xenon(II) fluoride (XeF2) (I4/mmm), at 4 GPa | HSE06+D3 (remark: without LO-TO splitting) | highest optical phonon frequency at Γ: 530 cm-1
Au7Pt (Fm-3m) | LDA+SOC | density of states N(E) averaged over approximately EF ± 0.2 eV: 0.341 states/eV per atom
MgCd4Te5 (I-4) | r2SCAN meta-GGA | ΘD (elastic): 166.0 K
HgZn3SeTe3 (Pmm2), +3.38% shear strain between [100] and [010] | r²SCAN+D3(BJ)-ATM | energy relative to the unstrained structure: 1.415 meV/atom | shear component of the stress tensor: 0.477 GPa
MgLa2SnO6 (R-3), +1.6% uniaxial strain along [0001] | r2SCAN meta-GGA | lowest Γ-point phonon frequency excluding acoustic modes (imaginary reported as negative): -48.23 cm-1 | orientationally averaged electronic relative permittivity εr,∞: 4.269 | n∞ (orientational average): 2.066 | optical birefringence (extraordinary minus ordinary): -0.071
Y2Pt3Si (R-3m) | DFT (PBEsol) | formation energy per atom: -1.16 eV atom⁻¹
Cu2ZnSiSTe3 (Cm) | PET-MAD-S 1.6 (machine-learned potential) | cell volume per atom: 24.2 Å^3/atom
ZrSe2S6 (C2/m) | HSE06+D3(BJ) | cell volume per atom: 20.9 Å^3/atom
gray elemental selenium, -2.25% biaxial strain in the (10-10) plane | rVV10 (remark: without LO-TO splitting) | highest optical phonon frequency at Γ: 201 cm-1; vs measured: unstrained Se (trigonal, P3121): highest zone-centre phonon 29.5 meV (A1 mode, Raman)
MnIr3 (P2/m) | r2SCAN meta-GGA | density ρ: 18.64 g cm⁻³ | average nearest-neighbor distance: 2.700 Å | lattice parameter a: 4.661 Å | unit-cell parameter b: 2.729 Å | unit cell dimension c: 4.676 Å | conventional unit-cell parameter β: 108.9 deg
Mo2SSe2Te (Pm) | DFT-LDA | mh* (harmonic average over directions): 1.049 m0 | G_VRH: 38.69 GPa | E_Hill: 94.48 GPa | Poisson's ratio from the Hill-averaged bulk and shear moduli: 0.221
HfRuCoZn (F-43m), on the lattice of HfRuCoAl | HSE06 hybrid DFT | density of states N(E) averaged over approximately EF ± 0.2 eV: 0.846 states/eV per atom | degree of spin polarisation around EF: -79.64 % | max. atomic spin moment ms: 1.568 μB